AlTiGeN in P-6m2 by DFT (LDA) (remark: doubtful) → density of states within about 0.2 eV of the Fermi level 0.322 states/eV per atom
GePt3Si in #63 by MACE-MPA-0 (machine-learned potential) (remark: without LO-TO splitting) → highest zone-center phonon frequency 287 cm⁻¹